First-principles data

Task: estimate the r2SCAN result for the AlCr2 (10-10) surface in No. 164 (t_film = 3.5 Å).
Answer: calculated band gap E_g 0.00 eV

Task: estimate the BLYP result for a (010) film of Ti5TaCo6 (about 12 Å thick ({110} on the underlying cubic axes)).
Answer: work function 3.25 eV